Simulation summary

We ran r2SCAN on the (010) facet of MgCdO2 (Pmmn) (9.0 Å thick film) and found that its CBM depth below vacuum is 3.26 eV. When the (100) facet of bismuth oxyselenide (C2/c) (4.1 Å thick film) is calculated with PBEsol, the CBM depth below vacuum is 2.87 eV. When a neutral missing germanium atom (3-fold site) in a sheet of Ge2O3 (30 atoms/cell) is calculated with LDA, the CBM depth below vacuum is 2.89 eV. When the (010) surface of Hg3Zn2SeTe4 (Imm2) (4.4 Å film) is calculated with r2SCAN, the CBM depth below vacuum is 3.61 eV. We ran r2SCAN on the (010) surface of CdZn4S3Te2 (Imm2) (6.1 Å film) and found that its CBM depth below vacuum is 3.75 eV. When the (010) surface of wolframite-type ScNbO4 (P2/c) (17.0 Å film) is calculated with HSE06, the CBM depth below vacuum is 2.75 eV. We ran LDA on an ultrathin sheet of Pb3CdSSe3 (remark: doubtful) and found that its CBM depth below vacuum is 3.90 eV. We ran SCAN on a neutral missing oxygen atom (site 1 of 3) in a sheet of PdN2O6 (36 atoms/cell) (remark: doubtful) and found that its CBM depth below vacuum is 5.33 eV.